Calculated properties

| compound | symmetry | case | theory | remark | D(E) averaged from about 0.4 eV below to about 0.4 eV above E<sub>F</sub> [states/eV per atom] |
|---|---|---|---|---|---|
| Mg<sub>2</sub>Sc<sub>6</sub>O | Fm-3m, No. 225 | Li<sub>Mg</sub> defect, 1 out of 8 | DFT-PBEsol | - | 1.175 |
| MgCu2-type ScNi<sub>2</sub> | - | Hf<sub>Sc</sub> defect, 1 out of 8 | vdW-DF2 | doubtful: the average over energy may be far from the value at the Fermi level itself, and can even change the other way | 0.784 |
| Sr<sub>2</sub>LaMg<sub>3</sub>Pd<sub>6</sub>Hg<sub>3</sub> | F222, No. 22 | - | mBEEF | - | 0.403 |
| Ba<sub>2</sub>YAg<sub>3</sub>Bi<sub>4</sub> | P-4m2, No. 115 | neutral Vac<sub>Bi</sub> defect (site 1 of 3), supercell size: 30 atoms | r2SCAN+SOC | - | 0.420 |
| HfPtPd<sub>2</sub>Te<sub>8</sub> | P3m1, No. 156 | neutral Pd<sub>Te</sub> defect (site 2 of 8), supercell size: 36 atoms | DFT-r2SCAN | - | 0.351 |
| HfCu<sub>2</sub>Ni | Pmn2<sub>1</sub>, No. 31 | - | HISS | - | 0.337 |
| AlInB4N2Sb4 | Cm | - | DFT-HSE06 | doubtful: the average over energy may be far from the value at the Fermi level itself, and can even change the other way | 0.055 |
| Pd<sub>2</sub>CuAl<sub>4</sub> | P4/mmm, No. 123 | Cd<sub>Al</sub> defect, 1 out of 16 | DFT-HSE06 | - | 0.263 |
| Zr<sub>3</sub>NbC<sub>4</sub> | Cmmm, No. 65 | - | DFT-PBEsol | - | 0.256 |
| ZrAuZn4 | P6/mmm | neutral Zr vacancy, 36-atom cell | DFT-PBEsol | - | 0.387 |
| Ti<sub>3</sub>VC<sub>2</sub> | P6<sub>3</sub>/mmc, No. 194 | - | DFT-PBEsol | doubtful: the cells may differ in a second way, such as a distortion that only some of them made, so their differences needn't come from the stated change | 0.730 |
| Pd<sub>4</sub>Cu<sub>3</sub>As | I4/mmm, No. 139 | - | mBEEF | - | 0.410 |